DFT results

| formula | space group | functional | remark | result |
|---|---|---|---|---|
| MgMn4Si8O22 | No. 1 | r²SCAN+U | - | largest sphere-integrated spin magnetic moment 4.08 μ_B |
| ScHfZnAl | No. 216 | r2SCAN | - | Sc 3d partial density of states at the Fermi level per eV per Sc atom 0.64; Hf 5d partial density of states at the Fermi level per eV per Hf atom 0.87; Zn 3d partial density of states at the Fermi level per eV per Zn atom 0.010; Al 3p partial density of states at the Fermi level per eV per Al atom 0.10 |
| La2AuP2O | No. 12 | r2SCAN | - | number of electrons in occupied 5d states per La atom 1.6; barycentre of the filled part of the La 5d band referenced to the Fermi energy -3.86 eV; number of electrons in occupied 4f states per La atom 0.2; barycentre of the filled part of the La 4f band referenced to the Fermi energy -3.00 eV; number of electrons in occupied 5d states per Au atom 9.5; barycentre of the filled part of the Au 5d band referenced to the Fermi energy -5.53 eV |
| PdZrSe2 | No. 14 | r²SCAN+rVV10 | - | number of electrons in occupied 4d states per Pd atom 9.1; DOS-weighted average of E − E_VBM over occupied Pd 4d states -3.26 eV; number of electrons in occupied 4d states per Zr atom 2.8; DOS-weighted average of E − E_VBM over occupied Zr 4d states -3.19 eV; number of electrons in occupied 4p states per Se atom 4.5; DOS-weighted average of E − E_VBM over occupied Se 4p states -3.21 eV |
| Cm2MoN4 | No. 70 | r2SCAN | - | formation energy -1.23 eV per atom |
| Sr4Au3In | No. 25 | r2SCAN | - | unscreened Drude plasma energy 3.23 eV; lowest of the three principal unscreened plasma energies 2.43 eV; first (lowest) plasmon energy 2.51 eV; width of the transparent window on the high-energy side of the plasmon 0.00 eV; −ε′/ε″ (633 nm) 0.77; solar absorptance at zero transmittance 40 % |
| NbV3Mo6 | No. 2 | r2SCAN | - | number of electrons in occupied 4d states per Nb atom 4.3; barycentre of the filled part of the Nb 4d band referenced to the Fermi energy -2.14 eV; number of electrons in occupied 3d states per V atom 3.9; barycentre of the filled part of the V 3d band referenced to the Fermi energy -1.55 eV; number of electrons in occupied 4d states per Mo atom 5.2; barycentre of the filled part of the Mo 4d band referenced to the Fermi energy -2.50 eV |
| ScIn(AsO4)2 | I-4m2 | r2SCAN | - | absolute value of the nuclear quadrupole coupling constant of indium 45.7 MHz; highest zero-field quadrupole resonance frequency of the In nuclei 7.61 MHz |
| Tl3Mn2GeCl9 | No. 164 | r²SCAN+U+rVV10 shifted to the HSE06 gap | - | static index of refraction (electronic only) 2.07; electronic dielectric constant 4.27; RI at 589 nm 2.14; static electronic birefringence 0.001; Δn at 589 nm 0.003; V_d 19 |
| K2NaTlO3 | No. 14 | r2SCAN | - | elastic constant C11 53.9 GPa; elastic constant C12 32.8 GPa; elastic constant C13 25.3 GPa; elastic constant C22 65.1 GPa; elastic constant C23 23.4 GPa; elastic constant C33 69.8 GPa |
| Ag5Au3 | No. 65 | r2SCAN | - | mean atoms-in-molecules (AIM) charge on Ag 0.16 e; mean atoms-in-molecules (AIM) charge on Au -0.27 e |
| chromium tetrafluoride | No. 14 | r²SCAN+U+rVV10 | Some of its fitted couplings may be false, so none of these values can be relied on | mean Cr spin magnetic moment including the spin polarization it induces 2 μ_B |
| NbWMo4 | No. 65 | r2SCAN | - | number of electrons in occupied 4d states per Nb atom 4.2; barycentre of the filled part of the Nb 4d band referenced to the Fermi energy -2.65 eV; number of electrons in occupied 5d states per W atom 4.8; barycentre of the filled part of the W 5d band referenced to the Fermi energy -2.83 eV; number of electrons in occupied 4d states per Mo atom 5.2; barycentre of the filled part of the Mo 4d band referenced to the Fermi energy -2.74 eV |
| PdAu6Sn | No. 187 | r2SCAN | - | mean atoms-in-molecules (AIM) charge on Pd 0.06 e; mean atoms-in-molecules (AIM) charge on Au -0.16 e; mean atoms-in-molecules (AIM) charge on Sn 0.92 e |
| anosovite-type tantalum(V) nitride | - | r²SCAN + spin-orbit coupling | - | magnitude of the valence-band spin splitting 0.00 meV; spin-splitting coefficient α_VB 0.00 eV Å; spin splitting of the conduction band 0.00 meV; conduction band spin splitting parameter α_c 0.00 eV Å |
| K2HfTeO6 | No. 225 | r2SCAN | - | nearest-neighbour bond length d(Te–O) 1.93 Å; nearest-neighbour bond length d(Hf–O) 2.08 Å; nearest-neighbour bond length d(K–O) 2.83 Å |